{"compound": "Mg3Si2", "space_group": "P43212", "method": "r²SCAN", "product of resistivity and electron mean free path along the least favourable axis [×10⁻¹⁶ Ω m²]": 35.4}
{"compound": "MnPd4PtAs", "space_group": "P4/mmm", "method": "r²SCAN", "modulus of elasticity in shear [GPa]": 65.0, "Young's modulus E [GPa]": 173, "Poisson ratio (ν)": 0.33, "calculated density [g/cm3]": 11.4, "bulk modulus [GPa]": 170, "universal anisotropy index (5G_V/GR + KV/KR − 6)": 0.23}
{"compound": "SrTe3O8", "space_group": "C2/c", "method": "r²SCAN", "E_above_hull [meV atom⁻¹]": 0.0, "atomization energy per atom [eV per atom]": 4.15, "calculated density [g/cm3]": 5.71, "spin-orbit-corrected formation energy per atom [eV per atom]": -1.519}
{"compound": "HfCoNiPt", "space_group": "Pmmm", "method": "r²SCAN", "logarithmic volume derivative of the magnetic moment": 1.53, "bulk modulus [GPa]": 209}
{"compound": "Cu7Zn2Al2", "space_group": "Imm2", "method": "r²SCAN", "product of resistivity and electron mean free path along the least favourable axis [×10⁻¹⁶ Ω m²]": 15.4}
{"compound": "InSb2S4F", "space_group": "C2/m", "method": "r2SCAN+rVV10", "elastic constant C11 [GPa]": 50.8, "elastic constant C12 [GPa]": 29.7, "elastic constant C13 [GPa]": 20.3, "elastic constant C22 [GPa]": 112, "elastic constant C23 [GPa]": 18.7, "elastic constant C33 [GPa]": 30.2}
{"compound": "Gd5Sn3", "space_group": "P6_3/mcm", "method": "r²SCAN", "modulus of elasticity in shear [GPa]": 37.8, "Young's modulus E [GPa]": 93.8, "Poisson ratio (ν)": 0.24, "calculated density [g/cm3]": 7.98, "bulk modulus [GPa]": 59.2, "universal anisotropy index (5G_V/GR + KV/KR − 6)": 0.06}
{"compound": "Rh3Ir2Pt", "space_group": "P4/mmm", "method": "r²SCAN", "unscreened Drude ħω_p [eV]": 8.02, "lowest principal unscreened plasma frequency [eV]": 7.12, "localized surface plasmon resonance quality factor −ε1/ε2 at 633 nm": 0.90, "solar absorptance of an opaque sample [%]": 18, "daylight transmittance of a 10 nm film [%]": 10, "width of the hyperbolic frequency range [eV]": 0.00}
{"compound": "CuRhSe2", "space_group": "R-3m", "method": "r²SCAN", "elastic constant C11 [GPa]": 120, "elastic constant C12 [GPa]": 48.7, "elastic constant C13 [GPa]": 70.2, "elastic constant C33 [GPa]": 248, "elastic constant C44 [GPa]": 7.2, "elastic constant C14 [GPa]": -0.2}
{"compound": "YCu3O4", "space_group": "Pm-3n", "method": "r2SCAN+U", "volume per atom [A^3/atom]": 11.0}
{"compound": "HgPuCl6", "space_group": "C2/m", "method": "r2SCAN+rVV10", "hole eff. mass (in-plane) [m_e]": 1.3, "mh* (DOS) [m_e]": 3.6, "VB effective density of states at 300 K [cm⁻³]": 1.7e+20, "valence-band separation Ev1 − Ev2 within the VBM spin channel [eV]": 0.08, "energy separation between the spin-up and spin-down valence-band maxima [eV]": 0.18}
{"compound": "Fe3Pt", "space_group": "R-3m", "method": "r²SCAN", "density of states at the Fermi level [per eV per atom]": 0.51}